Calculated properties

Formula; Space group; Case; Theory; Calculated band gap E_g [eV]
Ba3Cu6SiGe2; C2/m; under biaxial strain of +1.5% in the (001) plane; DFT (r2SCAN); 0.00
Cs2ZnCl3F2; Amm2; -0.5% [010] uniaxial strain; OFR2; 0.00
CsGa5S8; C2/m; -; DFT (PBEsol); 1.65
W2MoS6; P-6m2; -; HSE06+D3(BJ); 1.39
Hg3S2Se; I-4m2; -; hybrid DFT (HSE06); 0.18
InPbSb; P63mc; under biaxial strain of -1.5% in the (0001) plane; DFT (r2SCAN); 0.00
RhPdP; P4/nmm; in the unit cell of RhPdAs; DFT (r2SCAN); 0.00
Cd4Hg2SeSTe4; C222; under biaxial strain of +1% in the (001) plane; hybrid DFT (HSE06); 0.70